r2SCAN run on a-InGaO (In:Ga = 3:1), O atom (bonded to 4 In; 3.23 Å from the defect) at an O vacancy holding one H (charge +1; as H on metal; the missing O was bonded to 3 In and 1 Ga; nearest metals In at 2.0 Å, In at 2.2 Å, In at 2.3 Å, Ga at 2.9 Å and In at 3.7 Å) (remark: such values missed their lab check; a learned potential made the glass; the sign means little, as η is near 1) finished: nuclear quadrupole coupling constant C_Q of ¹⁷O = -1.69 MHz, quadrupole asymmetry parameter η = 0.99
LAK on r2SCAN geometries run on amorphous mixed oxide of indium, gallium and zinc in the atomic proportions 1:3:2, O atom (bonded to 2 Ga and 1 Zn; 3.07 Å from the defect) at an O vacancy (charge 0; the missing O was bonded to 1 In and 3 Ga; nearest metals Ga at 1.4 Å, Ga at 1.5 Å, Ga at 2.4 Å, In at 2.4 Å and Ga at 3.2 Å) (remark: such values missed their lab check; a learned potential made the glass; the sign means little, as η is near 1) finished: nuclear quadrupole coupling constant C_Q of ¹⁷O = -3.98 MHz